First-principles data

Q: What does r²SCAN give for the SiGe (11-20) surface (#187) (9.8 Å thick hydrogen-passivated film)?
A: The distance between the film's outermost nuclei other than H is 7.772 Å and the shortest distance between two atoms other than H is 2.354 Å.

Q: What does GGA-PBEsol give for the (111) surface of diamond-cubic Ge (Fd-3m) (6.5 Å film, hydrogen-capped)?
A: The distance between the film's outermost nuclei other than H is 4.002 Å and the shortest distance between two atoms other than H is 2.442 Å.

Task: estimate the GGA-PBEsol result for the 3C-SiC (110) surface (6.2 Å thick hydrogen-passivated film).
Answer: distance between the film's outermost nuclei other than H 4.607 Å and shortest distance between two atoms other than H 1.871 Å

Q: What does DFT-LDA give for the SnGe (0001) surface (#187) (21.1 Å thick hydrogen-passivated film)?
A: The distance between the film's outermost nuclei other than H is 18.19 Å and the shortest distance between two atoms other than H is 2.452 Å.